DFT results

formula, space group, system, theory, result, measured
ZrMnH3, Cmcm, -, DFT (PBE), volumetric mass density 6.06 g/cm^3; energy relative to the most stable decomposition products 48 meV atom⁻¹; cohesion energy 3.69 eV per atom; DOS at the Fermi level 0.26 per eV per atom, -
monoclinic Rb2Pd5O10, "C2/m, no. 12", without spin polarization, r2SCAN meta-GGA, volumetric mass density 4.94 g/cm^3; cohesion energy 3.69 eV per atom, -
orthorhombic Mn3BC, "Cmcm, no. 63", -, r2SCAN meta-GGA, volumetric mass density 6.51 g/cm^3; energy relative to the most stable decomposition products 69 meV atom⁻¹; cohesion energy 4.86 eV per atom; DOS at the Fermi level 0.47 per eV per atom, -
SnAs2S, Pmn21, -, vdW-DF-cx, volumetric mass density 5.49 g/cm^3; DOS at the Fermi level 0.01 per eV per atom, -
monoclinic LiMo2O4, "P2_1/c, no. 14", -, r2SCAN meta-GGA, volumetric mass density 6.25 g/cm^3; energy relative to the most stable decomposition products 88 meV atom⁻¹; cohesion energy 5.48 eV per atom; DOS at the Fermi level 0.13 per eV per atom, -
monoclinic CaB2O4, "P2_1/c, no. 14", -, r2SCAN meta-GGA, volumetric mass density 3.33 g/cm^3; cohesion energy 6.60 eV per atom, "CaB2O4 (II, Pccn): density = 2.885 g/cm³ (high-pressure form)"
rhombohedral Au6BeSi, "R-3, no. 148", without spin polarization, r2SCAN meta-GGA, volumetric mass density 14.82 g/cm^3; cohesion energy 3.57 eV per atom; DOS at the Fermi level 0.343 per eV per atom, -
tetragonal K2SrWO5, "P4mm, no. 99", -, r2SCAN meta-GGA, volumetric mass density 5.10 g/cm^3; energy relative to the most stable decomposition products 169 meV atom⁻¹; cohesion energy 5.19 eV per atom, -